interstitial O near the interface of amorphous La2O3 on amorphous SiO2, 2.7 Å into the amorphous La2O3 from interface 1, bonded to 2 La + 1 O at charge 0, bonded to 3 La + 1 Si at charge -2 / HSE06 (remark: one site in one model; shallow levels aren't counted; includes a wider rearrangement of the stack; the defect moves or rebonds away from this site) / most stable defect charge state with the Fermi energy at the amorphous La2O3 valence-band edge: 0.00 e / stable charge state at the CBM of amorphous La2O3: -2 e